Computed values

tetragonal TaZrC2 (P4/mmm)
functional: LDA
volume: 11.5 Å³/atom

elpasolite Cs2LiLaBr6 (Fm-3m)
functional: SevenNet-0 (machine-learned potential)
volume: 37.5 Å³/atom